Ga$_2$GeO$_4$F$_2$ (space group Pnma) (at 600 K) was studied in r²SCAN, where its frequency below which phonons contribute 50% of κ$_L$ equals 64 cm-1 and its frequency below which phonons contribute 90% of κ$_L$ equals 168 cm-1.